compound; space group; system; theory; result
SrCaAu2Ga2; P-3m1; +0.75% uniaxial strain along [1-100]; SevenNet-0 (machine-learned potential); min. optical phonon freq. at Γ (imag. as negative) 42.51 cm^-1
ordered Mg0.25Cd0.75O; P-43m; +1.5% uniaxial strain along [110]; HSE; min. optical phonon freq. at Γ (imag. as negative) 85.45 cm^-1
CaFI; P4/nmm; -; r²SCAN; min. optical phonon freq. at Γ (imag. as negative) 54.02 cm^-1
Ta2GeC; P63/mmc; -; GGA-PBEsol; "min. optical phonon freq. at Γ (imag. as negative) 77.68 cm^-1; phonon resistivity ρph perpendicular to c at room temperature 16.75 μΩ·cm; phonon-limited electrical resistivity ρc at room temperature 15.43 μΩ·cm; electron-phonon coupling parameter 0.378; electronic mean free path at room temperature 9.077 nm"
Fr2MoOBr5; I4mm; -; r²SCAN; min. optical phonon freq. at Γ (imag. as negative) 13.87 cm^-1
LaTaSi; P4/nmm; -; PET-OMAD-S (machine-learned potential); min. optical phonon freq. at Γ (imag. as negative) 81.30 cm^-1
MgCuAl; Imma; at 15 GPa; PET-OMAD-S (machine-learned potential); min. optical phonon freq. at Γ (imag. as negative) 104.8 cm^-1
Fr2HfF6; P-3m1; -; GGA-PBEsol; "min. optical phonon freq. at Γ (imag. as negative) 38.45 cm^-1; orientationally averaged electronic relative permittivity εr,∞ 2.441; mean long-wavelength refractive index 1.562; refractive index difference ne − no -0.031"
NbAgCo3Ni; R3m; +1.5% biaxial strain in the (0001) plane, other dimensions held; GGA-PBEsol; min. optical phonon freq. at Γ (imag. as negative) 124.1 cm^-1
ordered Zn0.5Hg0.5O; C2/c; -4.5% biaxial strain in the (001) plane; r²SCAN; min. optical phonon freq. at Γ (imag. as negative) 43.06 cm^-1
ScNbO4; C2/c; on the lattice of LuNbO4; GGA-PBEsol; "min. optical phonon freq. at Γ (imag. as negative) 103.9 cm^-1; orientationally averaged electronic relative permittivity εr,∞ 5.580; mean long-wavelength refractive index 2.362"
SnGeSi6; Pm; +1.5% shear strain between [100] and [001]; CHGNet 0.3.0 (machine-learned potential); min. optical phonon freq. at Γ (imag. as negative) 51.54 cm^-1
NiCuAl2; P4/mmm; -; GGA-PBEsol; min. optical phonon freq. at Γ (imag. as negative) 91.20 cm^-1
NbCu2; I4/mmm; on the lattice of NbPt2; r²SCAN; min. optical phonon freq. at Γ (imag. as negative) 126.0 cm^-1
LaGe5; Immm; -; PET-OMat-S (machine-learned potential); min. optical phonon freq. at Γ (imag. as negative) 58.83 cm^-1
W2RuNi; P4/mmm; -; r²SCAN; min. optical phonon freq. at Γ (imag. as negative) 112.7 cm^-1
Zr2C (dizirconium carbide); R-3m; -; PET-OMAD-S (machine-learned potential); min. optical phonon freq. at Γ (imag. as negative) 169.8 cm^-1
TiAl2; Cmmm; -1% biaxial strain in the (100) plane; EAM (force field); min. optical phonon freq. at Γ (imag. as negative) 198.3 cm^-1
CsKH4N2; Pm; -; r²SCAN; "min. optical phonon freq. at Γ (imag. as negative) -63.12 cm^-1; orientationally averaged electronic relative permittivity εr,∞ 2.610; mean long-wavelength refractive index 1.616"
RbRhTe2; R-3m; on the lattice of KRhTe2; HSE; min. optical phonon freq. at Γ (imag. as negative) 70.89 cm^-1
BaCuZnIn; R3m; -; PET-OMAD-S (machine-learned potential); min. optical phonon freq. at Γ (imag. as negative) 57.97 cm^-1
MgLu2O4; Imma; -; GGA-PBEsol; "min. optical phonon freq. at Γ (imag. as negative) 84.77 cm^-1; orientationally averaged electronic relative permittivity εr,∞ 3.966; mean κ_lat (T = 300 K) 8.792 W m⁻¹ K⁻¹; average lattice thermal conductivity of the isotopically pure crystal at room temperature 8.805 W m⁻¹ K⁻¹; mean long-wavelength refractive index 1.992"
IrCuAl2; P-6m2; -; r²SCAN; "min. optical phonon freq. at Γ (imag. as negative) 84.72 cm^-1; phonon resistivity ρph perpendicular to c at room temperature 23.50 μΩ·cm; phonon-limited electrical resistivity ρc at room temperature 11.59 μΩ·cm; electron-phonon coupling parameter 0.685; electronic mean free path at room temperature 5.464 nm"
ordered GaTe0.75Se0.25; P3m1; -; r2SCAN+D3(BJ); min. optical phonon freq. at Γ (imag. as negative) 16.79 cm^-1